Calculated properties

We ran r²SCAN on Sc2Al [P-62c] and found that its E_f is -0.33 eV per atom.
We ran GGA-PBEsol on FeW2B2 [P4/mbm, tetragonal] and found that its atomic volume is 10.3 Å³/atom.